Calculated properties

DFT (r2SCAN) gives LaRhAuGa₂ intermetallic (No. 129) a plasma frequency ωp of 4.27 eV, a vF,rms of 4.25 ×10⁵ m/s, a resistivity–mean free path product (ρλ) of 12.3 ×10⁻¹⁶ Ω m², a minimum plasma energy ħω_p of 3.30 eV, a Drude plasma energy (maximum over directions) of 4.68 eV and a resistivity × MFP along the best axis of 10.1 ×10⁻¹⁶ Ω m².